compound & space group & system & method & remark & surface energy [J/m²] \\
\hline
LaIrIn2 & Cmcm & (010) surface, 5.1 Å film & HSE06 & doubtful: it includes the strain energy of another functional's geometry & 1.0 \\
(010) Ti3MoCo2Si3 surface & Amm2 & 16.1 Å thick film & SevenNet-l3i5 (machine-learned potential) & - & 2.2 \\
(0001) ZrCu3 surface & P63/mmc & 4.2 Å thick film & GGA-PBEsol & - & 1.9 \\
(001) BiAlO3 surface & Pcca & 19.6 Å thick film & WC & doubtful: it includes the strain energy of another functional's geometry & 1.5 \\
(100) TaCo4Al3 surface & I4/mmm & 8.2 Å thick film & r²SCAN & - & 2.4 \\
(100) BaZrIr surface & P4/nmm & 7.0 Å thick film & vdW-DF3-opt1 & doubtful: it includes the strain energy of another functional's geometry & 1.2 \\
(110) MgRuCoSi surface & F-43m & 6.2 Å thick film & PET-OMat-S (machine-learned potential) & - & 1.5 \\
(100) Zr8Au surface & I4/mmm & 19.1 Å thick film & LDA & doubtful: it includes the strain energy of another functional's geometry & 2.1 \\
(010) Ti2IrSi2 surface & C2/m & 7.7 Å thick film & r²SCAN+SOC & doubtful: it includes the strain energy of another functional's geometry & 2.4 \\
(100) BaPdInSn2 surface & I4mm & 7.3 Å thick film & LDA & doubtful: it includes the strain energy of another functional's geometry & 0.9 \\
Sr2CaIr & Pnma & (010) surface, 14.5 Å film & HSE06 & doubtful: it includes the strain energy of another functional's geometry & 0.4 \\
(001) WCr surface & P4/nmm & 6.0 Å thick film & HSE12s & doubtful: it includes the strain energy of another functional's geometry & 4.2 \\